a-Ga-Zn-O (cation ratio Ga:Zn = 2:1), O atom (bonded to 3 Ga; 2.96 Å from the defect) at interstitial H (charge -1; as a hydroxyl; nearest metals Ga at 2.3 Å, Zn at 2.5 Å, Ga at 2.7 Å, Zn at 2.8 Å and Ga at 2.9 Å)
functional: HSE06 on r²SCAN geometries
remark: such values missed their lab check; a learned potential made the glass; metals trap two of the electrons
quadrupole coupling C_Q of ¹⁷O: 5.86 MHz

amorphous 2:1:2 indium-gallium-zinc oxide, O atom (bonded to 2 In and 1 Ga; 2.63 Å from the defect) at interstitial H (charge +1; as a hydroxyl; nearest metals Zn at 2.5 Å, Zn at 2.6 Å, In at 2.8 Å, In at 2.8 Å and In at 3.2 Å)
functional: LAK on r²SCAN geometries
remark: such values missed their lab check; a learned potential made the glass; includes a lasting rearrangement of the glass
quadrupole coupling C_Q of ¹⁷O: 5.47 MHz

a-In-Ga-O (cation ratio In:Ga = 2:1), O atom (bonded to 2 In and 1 Ga; 1.77 Å from the defect) at interstitial H (charge -1; as a hydroxyl; nearest metals Ga at 2.3 Å, Ga at 2.4 Å, In at 2.6 Å, In at 2.8 Å and Ga at 3.0 Å)
functional: r2SCAN
remark: such values missed their lab check; a learned potential made the glass; it may ionize in a larger cell; metals trap two of the electrons, and in HSE06 such forms are almost never as stable as charge +1; includes a lasting rearrangement of the glass; the sign means little, as η is near 1
quadrupole coupling C_Q of ¹⁷O: 4.92 MHz
field-gradient asymmetry η: 0.99

a-In-Zn-O (cation ratio In:Zn = 1:2), O atom (bonded to 2 In and 2 Zn; to 2 In and 3 Zn without the defect; 2.90 Å from the defect) at interstitial H (charge +1; as a hydroxyl; nearest metals Zn at 2.5 Å, Zn at 2.6 Å, Zn at 2.6 Å, Zn at 2.7 Å and Zn at 2.9 Å)
functional: HSE06 on r²SCAN geometries
remark: such values missed their lab check; a learned potential made the glass
quadrupole coupling C_Q of ¹⁷O: -2.23 MHz

a-In-Ga-O (cation ratio In:Ga = 1:1), O atom (bonded to 3 In; 3.19 Å from the defect) at an O vacancy with one H 3.2 Å away (charge -1; as H on metal; the missing O was bonded to 1 In and 2 Ga; the metals nearest to the vacant site are In at 1.7 Å, Ga at 1.7 Å, Ga at 2.2 Å, Ga at 2.6 Å and Ga at 3.5 Å)
functional: LAK on r²SCAN geometries
remark: such values missed their lab check; a learned potential made the glass; metals trap two of the electrons, and in HSE06 such forms are almost never as stable as charge +1; includes a lasting rearrangement of the glass
quadrupole coupling C_Q of ¹⁷O: 5.26 MHz

amorphous InGaZnO$_4$ quenched at 3 K/ps, O atom (bonded to 1 In, 1 Ga and 1 Zn at 1.82 to 2.07 Å) (the higher in coupling of 2 such), pristine, quenched model 6
functional: HSE06 on r²SCAN geometries
remark: such values missed their lab check; a learned potential made the glass
quadrupole coupling C_Q of ¹⁷O: 6.05 MHz

amorphous 3:1:1 indium-gallium-zinc oxide, O atom (neighbours Zn at 2.18 Å (which has 5 O), In at 2.18 Å (5 O), In at 2.19 Å (6 O), In at 2.41 Å (5 O); 3.36 Å from the defect) at an O vacancy with one H 2.8 Å away (charge -1; as H on metal; the missing O was bonded to 3 In and 1 Ga; the metals nearest to the vacant site are Ga at 1.4 Å, In at 2.0 Å, In at 2.5 Å, In at 3.6 Å and Ga at 3.9 Å)
functional: r2SCAN
remark: such values missed their lab check; a learned potential made the glass; metals trap two of the electrons, and in HSE06 such forms are almost never as stable as charge +1
quadrupole coupling C_Q of ¹⁷O: -2.88 MHz
field-gradient asymmetry η: 0.21

amorphous In-Zn oxide (In:Zn = 1:1), O atom (bonded to 2 In and 2 Zn; 3.13 Å from the defect) at an O vacancy (charge 0; the missing O was bonded to 4 In; nearest metals In at 1.4 Å, In at 2.0 Å, In at 2.4 Å, In at 2.5 Å and Zn at 3.3 Å)
functional: LAK on r²SCAN geometries
remark: such values missed their lab check; a learned potential made the glass
quadrupole coupling C_Q of ¹⁷O: 2.40 MHz

amorphous 1:3:2 indium-gallium-zinc oxide, O atom (bonded to 2 Ga and 2 Zn; 3.56 Å from the defect) at interstitial H (charge -1; as a hydroxyl; nearest metals Zn at 2.7 Å, Ga at 2.7 Å, Ga at 2.9 Å, In at 2.9 Å and Ga at 3.2 Å)
functional: HSE06 on r²SCAN geometries
remark: such values missed their lab check; a learned potential made the glass; metals trap two of the electrons, and in HSE06 such forms are almost never as stable as charge +1
quadrupole coupling C_Q of ¹⁷O: -2.92 MHz

a-In-Ga-O (cation ratio In:Ga = 1:5), O atom (bonded to 1 In and 2 Ga; 1.81 Å from the defect) at an O vacancy holding two H (charge +2; as one H on metal and a hydroxyl; the missing O was bonded to 1 In and 2 Ga; nearest metals Ga at 1.8 Å, Ga at 1.9 Å, In at 2.3 Å, Ga at 3.1 Å and Ga at 3.3 Å)
functional: HSE06 on r²SCAN geometries
remark: such values missed their lab check; a learned potential made the glass
quadrupole coupling C_Q of ¹⁷O: -4.86 MHz

amorphous 5:1:3 indium-gallium-zinc oxide, O atom (bonded to 1 In and 3 Zn; 3.32 Å from the defect) at an O vacancy holding one H (charge +1; as H on metal; the missing O was bonded to 2 In and 2 Zn; nearest metals Zn at 1.8 Å, In at 2.2 Å, In at 2.2 Å, Zn at 2.9 Å and Zn at 3.5 Å)
functional: r2SCAN
remark: such values missed their lab check; a learned potential made the glass
quadrupole coupling C_Q of ¹⁷O: -0.68 MHz
field-gradient asymmetry η: 0.77

amorphous Ga-Zn oxide (Ga:Zn = 1:5), O atom (bonded to 5 Zn; 2.47 Å from the defect) at an O vacancy (charge 0; the missing O was bonded to 4 Zn; nearest metals Zn at 1.6 Å, Zn at 1.7 Å, Zn at 1.9 Å, Zn at 2.4 Å and Zn at 3.1 Å)
functional: LAK on r²SCAN geometries
remark: such values missed their lab check; a learned potential made the glass
quadrupole coupling C_Q of ¹⁷O: 2.02 MHz

amorphous 10:1:1 indium-gallium-zinc oxide, O atom (bonded to 2 In and 1 Zn at 1.91 to 2.11 Å), pristine, quenched model 5
functional: r2SCAN
remark: such values missed their lab check; a learned potential made the glass
quadrupole coupling C_Q of ¹⁷O: 4.22 MHz
field-gradient asymmetry η: 0.11

a-In-Zn-O (cation ratio In:Zn = 1:5), O atom (bonded to 1 In and 3 Zn at 1.95 to 2.26 Å), pristine, quenched model 6
functional: r2SCAN
remark: such values missed their lab check; a learned potential made the glass
quadrupole coupling C_Q of ¹⁷O: -1.77 MHz
field-gradient asymmetry η: 0.45

a-In-Zn-O (cation ratio In:Zn = 1:3), O atom (bonded to 1 In and 2 Zn; 3.27 Å from the defect) at an O vacancy holding one H (charge +1; as H on metal; the missing O was bonded to 4 Zn; nearest metals Zn at 1.9 Å, Zn at 2.0 Å, Zn at 2.1 Å, Zn at 2.7 Å and Zn at 3.4 Å)
functional: HSE06 on r²SCAN geometries
remark: such values missed their lab check; a learned potential made the glass
quadrupole coupling C_Q of ¹⁷O: 3.81 MHz

a-In-Zn-O (cation ratio In:Zn = 5:1), O atom (bonded to 3 In and 1 Zn; 3.69 Å from the defect) at interstitial H (charge +1; as a hydroxyl; nearest metals Zn at 2.4 Å, In at 2.6 Å, In at 2.7 Å, In at 3.0 Å and In at 3.1 Å)
functional: HSE06 on r²SCAN geometries
remark: such values missed their lab check; a learned potential made the glass
quadrupole coupling C_Q of ¹⁷O: 3.79 MHz